Calculated properties

## a-LaAlO (atomic ratio La:Al:O = 20:20:60), Nb<sub>Al</sub> defect, ⟨…⟩ over sites
DFT (r2SCAN) results
remark: the same calculation in HSE06 failed its lab check; a learned potential made the glass
transition level above valence band (+2/+1): 2.76 eV
transition level above valence band (+1/0): 3.33 eV
transition level above valence band (0/-1): 3.89 eV

## a-HfAlTaO<sub>x</sub> (Hf:Al:Ta = 50:37:13)
r2SCAN+rVV10 results
remark: a learned potential made the glass; this method failed its lab check; its conductivities tend to be low
Allen-Feldman thermal conductivity (600 K): 1.03 W/(m K)